Computed values

- Ca2Au2CoNiP4 (space group C222): PET-OMat-S (machine-learned potential) VRH shear modulus G 26.92 GPa, E_VRH 74.12 GPa, Voigt-Reuss-Hill Poisson ratio ν_VRH 0.377, longitudinal wave speed c_L in a polycrystal 4.360 km s⁻¹, polycrystalline transverse sound velocity 1.940 km s⁻¹, θ_D from elastic constants 255.4 K
- tetragonal Ba₂HFBr₂ (space group No. 115): vdW-DF2 K_0 35 GPa
- V2SSeTe2 (space group P3m1): DFT (LDA) (remark: doubtful) volume 20 Å^3/atom
- SrCu2SiS3Se (space group P1): DFT (LDA) (remark: doubtful: it includes the strain energy of another functional's geometry) formation energy from the elements -0.9 eV atom⁻¹
- trigonal Ni₂Sn₃ (space group No. 164): DFT-HSE06 formation energy from the elements -0.1 eV atom⁻¹
- monoclinic La₆SbAs₃Se₂ (space group No. 5): DFT-PBEsol mean density of states in a window of roughly ±0.4 eV centred on E_F 0.359 states/eV per atom, VRH shear modulus G 39.91 GPa, E_VRH 100.7 GPa, Voigt-Reuss-Hill Poisson ratio ν_VRH 0.262, longitudinal wave speed c_L in a polycrystal 4.399 km s⁻¹, polycrystalline transverse sound velocity 2.498 km s⁻¹
- hexagonal Hf₂TiN (space group No. 194): LDA (VWN) mean density of states in a window of roughly ±0.2 eV centred on E_F 0.949 states/eV per atom
- AuAlS2 (space group R-3m): DFT-r2SCAN volume 19 Å^3/atom
- Ti6PtAg (space group Pm-3): PET-OMAD-S (machine-learned potential) K_0 135 GPa
- cubic Laves phase MgZn₂: DFT-HSE06 theoretical energy band gap 0.0 eV; vs measured: MgZn2 (phase not stated): band gap 0 eV (metallic, no gap)
- BaAu3B2 (space group P6/mmm): DFT (LDA) theoretical energy band gap 0.0 eV
- cubic Cs₂PdH₆ (space group No. 225): DFT-r2SCAN (remark: without LO-TO splitting) maximum zone-center phonon frequency (no LO-TO splitting) 1961 1/cm
- In6P3SbAs2 (space group Cm): GFN1-xTB (tight binding) (remark: without LO-TO splitting) maximum zone-center phonon frequency (no LO-TO splitting) 338 1/cm
- Sc3S2 (space group R-3m), +6.75% shear strain between [11-20] and [0001]: PET-OMat-S (machine-learned potential) lowest zone-centre optic mode frequency (negative when imaginary) 107.9 1/cm
- rhombohedral CoNi₃Te₈ (space group No. 148): PET-OMat-S (machine-learned potential) formation energy from the elements -0.2 eV atom⁻¹
- tetragonal SrCuIn₂Ge (space group No. 107): PET-MAD-S 1.6 (machine-learned potential) K_0 60 GPa